LiNb₂O₅ [No. 65], +2.25% [010] uniaxial strain | PBEsol | density of states within about 0.2 eV of the Fermi level: 0.221 states/eV per atom | energy relative to the unstrained cell: 4.891 meV/atom | uniaxial stress, positive in tension: 5.584 GPa
rock-salt TiC [No. 225] | PBE | density of states within about 0.2 eV of the Fermi level: 0.151 states/eV per atom | mean Fermi velocity: 5.673 10⁵ m/s
δ-TaN | LAK | density of states within about 0.2 eV of the Fermi level: 0.406 states/eV per atom
Ba₂PbSnO₆ [No. 123], (001) plane strained biaxially by +1% | PBE (remark: doubtful) | density of states within about 0.2 eV of the Fermi level: 0.061 states/eV per atom
PtPdGe₂ [No. 4] | PBE | density of states within about 0.2 eV of the Fermi level: 0.296 states/eV per atom
WAl₄ [No. 87], (100) plane strained biaxially by +2.4% | WC (remark: doubtful: the cells may differ in a second way, such as a distortion that only some of them made, so their differences needn't come from the stated change) | density of states within about 0.2 eV of the Fermi level: 0.366 states/eV per atom
3C-Ag, +2% [001] uniaxial strain | PBE | density of states within about 0.2 eV of the Fermi level: 0.275 states/eV per atom | mean Fermi velocity: 13.92 10⁵ m/s | energy relative to the unstrained cell: 0.486 meV/atom | uniaxial stress, positive in tension: 0.872 GPa
Mo₃Pt [No. 221] | PBE | density of states within about 0.2 eV of the Fermi level: 0.829 states/eV per atom | shear modulus (Hill average): 115.3 GPa | Young's modulus (Hill average): 302.1 GPa | elastic constant C11: 350.1 GPa | elastic constant C12: 221.7 GPa | elastic constant C44: 170.6 GPa
Ti3VSi4 [Pm] | PBEsol | density of states within about 0.2 eV of the Fermi level: 0.537 states/eV per atom
TaSnS3Se [P3m1] | r2SCAN+rVV10 | density of states within about 0.2 eV of the Fermi level: 0.322 states/eV per atom
Cu₂CdSnO₄ [No. 164], (11-20) biaxial strain, ε∥ = +1.6%, ε⊥ = 0 | LDA (remark: doubtful: the average over energy may be far from the value at the Fermi level itself, and can even change the other way) | density of states within about 0.2 eV of the Fermi level: 0.562 states/eV per atom
Ru2Cl5Br [Amm2], -1.5% biaxial strain in the (001) plane | rev-vdW-DF2 | density of states within about 0.2 eV of the Fermi level: 0.701 states/eV per atom | mean in-plane stress, positive in tension: -1.264 GPa
MnCoPt₃Pd₃ [No. 115], -1.2% [001] uniaxial strain | PBE | density of states within about 0.2 eV of the Fermi level: 1.155 states/eV per atom | spin polarisation near the Fermi level: -25.38 % | largest spin moment on one atom: 3.856 μB | energy relative to the unstrained cell: 0.915 meV/atom | uniaxial stress, positive in tension: -1.533 GPa
CuSn [No. 221] | RPBE | density of states within about 0.2 eV of the Fermi level: 0.410 states/eV per atom | mean Fermi velocity: 11.87 10⁵ m/s
SnMoSe₄ [No. 187], (0001) plane strained biaxially by -2% | LDA | density of states within about 0.2 eV of the Fermi level: 0.374 states/eV per atom
PdPtGeSi [No. 6], (001) plane strained biaxially by +1% | rVV10 | density of states within about 0.2 eV of the Fermi level: 0.249 states/eV per atom